Simulation summary

We ran TM on ZnBe3S2Se2 (R3m) (-1.5% (0001) biaxial strain) and found that its energy relative to the unstrained structure is 4.233 meV atom⁻¹ and its average in-plane stress (σxx + σyy)/2 (tensile > 0) is -2.778 GPa.